DFT results

- a-InGaZnO (In:Ga:Zn = 1:2:1), O atom (bonded to 2 Ga and 1 Zn; 2.69 Å from the defect) at an O vacancy holding one H (charge +1; as H on metal; the missing O was bonded to 1 In and 2 Ga; nearest metals Ga at 1.6 Å, Ga at 2.8 Å, In at 2.8 Å, In at 2.9 Å and Zn at 3.2 Å): LAK on r2SCAN geometries (remark: such values missed their lab check; a learned potential made the glass) electric quadrupole coupling constant C_Q of the O-17 nucleus 4.99 MHz
- a-GaZnO (Ga:Zn = 5:1), O atom (bonded to 2 Ga and 1 Zn at 1.78 to 1.97 Å), no defects, quench #3: LAK on r2SCAN geometries (remark: such values missed their lab check; a learned potential made the glass) electric quadrupole coupling constant C_Q of the O-17 nucleus 5.29 MHz
- amorphous In-Ga-Zn oxide (In:Ga:Zn = 10:1:1), O atom (bonded to 3 In and 1 Ga; 2.42 Å from the defect) at interstitial H (charge -1; as H on metal; nearest metals In at 1.9 Å, In at 2.1 Å, Ga at 2.3 Å, Ga at 2.6 Å and In at 2.8 Å): LAK on r2SCAN geometries (remark: such values missed their lab check; a learned potential made the glass; usually not the lowest form at this charge) electric quadrupole coupling constant C_Q of the O-17 nucleus -3.74 MHz
- a-InZnO (In:Zn = 1:2), O atom (bonded to 1 In and 3 Zn; 3.34 Å from the defect) at an O vacancy (charge 0; the missing O was bonded to 1 In and 3 Zn; nearest metals Zn at 1.5 Å, Zn at 1.7 Å, Zn at 1.8 Å, In at 2.8 Å and In at 2.9 Å): HSE06 on r2SCAN geometries (remark: such values missed their lab check; a learned potential made the glass) electric quadrupole coupling constant C_Q of the O-17 nucleus -2.29 MHz
- a-GaZnO (Ga:Zn = 1:2), O atom (of a hydroxyl; neighbours Ga at 1.88 Å (which has 4 O), Zn at 1.98 Å (4 O); H at 1.037 Å; 1.04 Å from the defect) at interstitial H (charge +1; as a hydroxyl; nearest metals Ga at 2.3 Å, Zn at 2.4 Å, Ga at 2.4 Å, Ga at 2.6 Å and Zn at 2.7 Å): HSE06 on r2SCAN geometries (remark: such values missed their lab check; a learned potential made the glass) electric quadrupole coupling constant C_Q of the O-17 nucleus 5.45 MHz, electric field gradient asymmetry parameter 0.01
- amorphous In-Zn oxide (In:Zn = 2:1), O atom (bonded to 4 Zn at 1.89 to 2.03 Å), defect-free, quenched sample 6: r2SCAN with semicore states (remark: such values missed their lab check; a learned potential made the glass) electric quadrupole coupling constant C_Q of the O-17 nucleus 3.23 MHz
- a-InGaZnO (In:Ga:Zn = 2:3:1), O atom (bonded to 2 In, 1 Ga and 1 Zn; 3.13 Å from the defect) at an O vacancy (charge 0; the missing O was bonded to 3 In and 1 Ga; nearest metals In at 1.7 Å, In at 2.3 Å, Ga at 2.5 Å, Ga at 2.8 Å and In at 2.8 Å): HSE06 on r2SCAN geometries (remark: such values missed their lab check; a learned potential made the glass) electric quadrupole coupling constant C_Q of the O-17 nucleus -3.67 MHz
- a-InGaZnO (In:Ga:Zn = 2:1:1), O atom (bonded to 1 In, 1 Ga and 1 Zn; 3.76 Å from the defect) at an O vacancy (charge +2; the missing O was bonded to 2 In, 1 Ga and 1 Zn; nearest metals In at 2.1 Å, Ga at 2.4 Å, In at 2.7 Å, Zn at 2.7 Å and In at 3.5 Å): LAK on r2SCAN geometries (remark: such values missed their lab check; a learned potential made the glass) electric quadrupole coupling constant C_Q of the O-17 nucleus 4.55 MHz
- amorphous In-Ga oxide (In:Ga = 1:5), O atom (neighbours Ga at 1.83 Å (which has 3 O), Ga at 1.90 Å (4 O), In at 2.15 Å (5 O); 3.0 Å from the defect) at an O vacancy holding one H (charge +1; as H on metal; the missing O was bonded to 3 Ga; nearest metals Ga at 1.9 Å, Ga at 2.2 Å, Ga at 2.5 Å, Ga at 3.4 Å and Ga at 3.4 Å): HSE06 on r2SCAN geometries (remark: such values missed their lab check; a learned potential made the glass; includes a lasting rearrangement of the glass) electric quadrupole coupling constant C_Q of the O-17 nucleus 4.50 MHz, electric field gradient asymmetry parameter 0.69
- a-InGaZnO (In:Ga:Zn = 1:1:2), O atom (bonded to 1 Ga and 3 Zn; 2.55 Å from the defect) at an O vacancy with one H 2.1 Å away (charge -1; as H on metal; the missing O was bonded to 1 Ga and 3 Zn; the metals nearest to the vacant site are Ga at 1.5 Å, Zn at 1.7 Å, Zn at 1.8 Å, Zn at 2.0 Å and Zn at 3.3 Å): HSE06 on r2SCAN geometries (remark: such values missed their lab check; a learned potential made the glass; it may ionize in a larger cell; metals trap two of the electrons, and in HSE06 such forms are almost never as stable as charge +1) electric quadrupole coupling constant C_Q of the O-17 nucleus -2.98 MHz
- a-InGaZnO (In:Ga:Zn = 5:1:3), O atom (bonded to 2 In and 2 Zn; 3.23 Å from the defect) at interstitial H (charge -1; as H on metal; nearest metals In at 1.8 Å, In at 1.9 Å, Zn at 2.7 Å, Zn at 3.4 Å and In at 3.4 Å): r2SCAN (remark: such values missed their lab check; a learned potential made the glass; usually not the lowest form at this charge; includes a lasting rearrangement of the glass; the sign means little, as η is near 1) electric quadrupole coupling constant C_Q of the O-17 nucleus -2.28 MHz, electric field gradient asymmetry parameter 0.98
- amorphous In-Ga-Zn oxide (In:Ga:Zn = 2:1:3), O atom (bonded to 1 In, 1 Ga and 1 Zn at 1.84 to 2.08 Å), defect-free, quenched sample 5: r2SCAN with semicore states (remark: such values missed their lab check; a learned potential made the glass) electric quadrupole coupling constant C_Q of the O-17 nucleus 4.86 MHz
- a-InGaO (In:Ga = 3:1), O atom (bonded to 3 In; to 3 In and 1 Ga without the defect; 1.70 Å from the defect) at an O vacancy (charge +2; the missing O was bonded to 4 In; nearest metals In at 2.1 Å, In at 2.2 Å, In at 2.4 Å, In at 2.6 Å and In at 3.5 Å): r2SCAN (remark: such values missed their lab check; a learned potential made the glass; the structure isn't a minimum in HSE06) electric quadrupole coupling constant C_Q of the O-17 nucleus 4.96 MHz, electric field gradient asymmetry parameter 0.41
- a-InGaZnO (In:Ga:Zn = 1:4:1), O atom (bonded to 1 In and 2 Ga; 3.09 Å from the defect) at an O vacancy (charge +2; the missing O was bonded to 3 Ga; nearest metals Ga at 1.6 Å, Ga at 2.3 Å, Ga at 3.0 Å, Ga at 3.2 Å and Ga at 3.3 Å): HSE06 on r2SCAN geometries (remark: such values missed their lab check; a learned potential made the glass; includes a lasting rearrangement of the glass) electric quadrupole coupling constant C_Q of the O-17 nucleus 3.84 MHz
- a-InZnO (In:Zn = 1:1), O atom (bonded to 2 In and 2 Zn; 2.49 Å from the defect) at an O vacancy with one H 3.4 Å away (charge -1; as H on metal; the missing O was bonded to 3 In and 1 Zn; the metals nearest to the vacant site are Zn at 1.6 Å, In at 1.9 Å, In at 1.9 Å, In at 2.8 Å and In at 3.4 Å): HSE06 on r2SCAN geometries (remark: such values missed their lab check; a learned potential made the glass; it may ionize in a larger cell; metals trap two of the electrons, and in HSE06 such forms are almost never as stable as charge +1) electric quadrupole coupling constant C_Q of the O-17 nucleus 3.68 MHz
- underdense amorphous InGaZnO₄ of density 5.24 g/cm³, O atom (bonded to 1 In, 2 Ga and 1 Zn; 2.88 Å from the defect) at an O vacancy holding one H (charge -1; as H on metal; the missing O was bonded to 2 In and 1 Zn; nearest metals In at 1.5 Å, In at 1.8 Å, Zn at 2.1 Å, Ga at 3.3 Å and Zn at 3.5 Å): LAK on r2SCAN geometries (remark: such values missed their lab check; a learned potential made the glass; it may ionize in a larger cell; metals trap two of the electrons, and in HSE06 such forms are almost never as stable as charge +1) electric quadrupole coupling constant C_Q of the O-17 nucleus 3.71 MHz
- a-InGaO (In:Ga = 2:1), O atom (bonded to 3 In; 3.29 Å from the defect) at an O vacancy (charge 0; the missing O was bonded to 3 In; nearest metals In at 1.6 Å, In at 1.9 Å, In at 2.3 Å, In at 3.3 Å and In at 3.5 Å): HSE06 on r2SCAN geometries (remark: such values missed their lab check; a learned potential made the glass; the sign means little, as η is near 1) electric quadrupole coupling constant C_Q of the O-17 nucleus 3.75 MHz
- a-InGaZnO (In:Ga:Zn = 4:1:1), O atom (bonded to 1 In, 1 Ga and 1 Zn; to 2 In and 1 Ga without the defect; 4.00 Å from the defect) at an O vacancy with one H 3.6 Å away (charge -1; as H on metal; the missing O was bonded to 2 In, 1 Ga and 1 Zn; the metals nearest to the vacant site are Zn at 1.8 Å, In at 1.8 Å, Zn at 2.5 Å, In at 2.7 Å and In at 3.5 Å): LAK on r2SCAN geometries (remark: such values missed their lab check; a learned potential made the glass; it may ionize in a larger cell; metals trap two of the electrons, and in HSE06 such forms are almost never as stable as charge +1) electric quadrupole coupling constant C_Q of the O-17 nucleus 4.61 MHz
- a-GaZnO (Ga:Zn = 2:1), O atom (bonded to 2 Ga and 1 Zn at 1.80 to 1.92 Å), no defects, quench #5: LAK on r2SCAN geometries (remark: such values missed their lab check; a learned potential made the glass) electric quadrupole coupling constant C_Q of the O-17 nucleus 4.12 MHz
- a-InZnO (In:Zn = 5:1), O atom (bonded to 4 In; to 3 In without the defect; 2.71 Å from the defect) at an O vacancy holding one H (charge +1; as H on metal; the missing O was bonded to 4 In; nearest metals In at 2.0 Å, In at 2.4 Å, In at 2.4 Å, In at 2.9 Å and In at 3.4 Å): LAK on r2SCAN geometries (remark: such values missed their lab check; a learned potential made the glass) electric quadrupole coupling constant C_Q of the O-17 nucleus 2.43 MHz
- amorphous In-Ga-Zn oxide (In:Ga:Zn = 3:2:1), O atom (bonded to 3 In and 1 Ga at 2.13 to 2.26 Å), defect-free, quenched sample 3: r2SCAN with semicore states (remark: such values missed their lab check; a learned potential made the glass) electric quadrupole coupling constant C_Q of the O-17 nucleus 2.52 MHz
- amorphous Ga2O3, O atom (bonded to 3 Ga; 2.77 Å from the defect) (the higher in coupling of 2 such) at interstitial H (charge -1; as H on metal; nearest metals Ga at 1.6 Å, Ga at 2.5 Å, Ga at 3.0 Å, Ga at 3.2 Å and Ga at 3.3 Å): LAK on r2SCAN geometries (remark: such values missed their lab check; a learned potential made the glass; usually not the lowest form at this charge; includes a lasting rearrangement of the glass) electric quadrupole coupling constant C_Q of the O-17 nucleus 6.13 MHz
- a-GaZnO (Ga:Zn = 1:5), O atom (bonded to 4 Zn; 3.81 Å from the defect) at an O vacancy with one H 2.3 Å away (charge -1; as H on metal; the missing O was bonded to 2 Ga and 1 Zn; the metals nearest to the vacant site are Ga at 1.6 Å, Ga at 1.8 Å, Zn at 2.5 Å, Zn at 2.9 Å and Zn at 3.3 Å): LAK on r2SCAN geometries (remark: such values missed their lab check; a learned potential made the glass; metals trap two of the electrons, and in HSE06 such forms are almost never as stable as charge +1) electric quadrupole coupling constant C_Q of the O-17 nucleus -1.68 MHz
- a-InZnO (In:Zn = 1:3), O atom (bonded to 2 In and 2 Zn at 2.02 to 2.41 Å), no defects, quench #5: r2SCAN with semicore states (remark: such values missed their lab check; a learned potential made the glass; the sign means little, as η is near 1) electric quadrupole coupling constant C_Q of the O-17 nucleus 2.83 MHz
- a-InGaZnO (In:Ga:Zn = 3:1:1), O atom (bonded to 4 In at 2.15 to 2.27 Å), no defects, quench #6: r2SCAN with semicore states (remark: such values missed their lab check; a learned potential made the glass) electric quadrupole coupling constant C_Q of the O-17 nucleus -1.24 MHz
- a-InZnO (In:Zn = 1:5), O atom (bonded to 1 In and 2 Zn; to 2 In and 2 Zn without the defect; 2.34 Å from the defect) at an O vacancy (charge +2; the missing O was bonded to 1 In and 2 Zn; nearest metals In at 2.1 Å, Zn at 2.3 Å, Zn at 2.4 Å, Zn at 3.1 Å and Zn at 3.1 Å): HSE06 on r2SCAN geometries (remark: such values missed their lab check; a learned potential made the glass) electric quadrupole coupling constant C_Q of the O-17 nucleus 4.35 MHz
- amorphous In2O3, O atom (bonded to 4 In; 3.22 Å from the defect) at an O vacancy holding two H (charge +2; as one H on metal and a hydroxyl; the missing O was bonded to 3 In; nearest metals In at 2.2 Å, In at 2.3 Å, In at 2.4 Å, In at 3.2 Å and In at 3.2 Å): HSE06 on r2SCAN geometries (remark: such values missed their lab check; a learned potential made the glass) electric quadrupole coupling constant C_Q of the O-17 nucleus 1.87 MHz
- a-InGaZnO (In:Ga:Zn = 2:1:2), O atom (bonded to 2 In, 1 Ga and 1 Zn; 3.06 Å from the defect) at an O vacancy holding one H (charge +1; as H on metal; the missing O was bonded to 1 In and 3 Zn; nearest metals Zn at 1.9 Å, Zn at 2.3 Å, Zn at 2.5 Å, In at 2.8 Å and Zn at 3.8 Å): HSE06 on r2SCAN geometries (remark: such values missed their lab check; a learned potential made the glass) electric quadrupole coupling constant C_Q of the O-17 nucleus -2.15 MHz